Computed values

crystal  case  method  remark  ionization energy [eV]
BN (boron nitride)  2D sheet  PBEsol0  -  7.08
WTe2  sheet, -1% biaxial strain in its plane  optB86b-vdW  -  4.82
SnGaSbS4  2D sheet  PBEsol  doubtful  5.09
As2SeS2  2D sheet, biaxial strain ε∥ = +2%  r2SCAN  -  6.07
GaSe (gallium monoselenide)  2D sheet  PBEsol  -  5.85
PtO2 (platinic oxide)  2D sheet  HSE06  -  8.38
WSeTe  2D sheet, biaxial strain ε∥ = +2.4%  WC  -  4.91
Sc2Se2Te  sheet, -1.5% biaxial strain in its plane  BLYP  doubtful  5.17
CuBr  sheet  rSCAN  -  5.47
MoTe2 (molybdenum(IV) telluride)  2D sheet  HSE06@PBE  -  4.96
MoWS2Se2  2D sheet, biaxial strain ε∥ = +1.5%  HSE06@PBE  -  5.67
PtS2 (platinum disulphide)  2D sheet  PBEsol  -  6.35
YTeI  2D sheet, with the lattice vectors of BiTeI  PBEsol  doubtful  6.25
MgCl2 (anhydrous magnesium chloride)  2D sheet  WC  -  8.23
Sn3GeS8  2D sheet, uniaxial strain εxx = +1%, x ∥ shortest lattice vector  r2SCAN  -  7.02
PtSnZr2Se8  2D sheet  PBE  -  5.69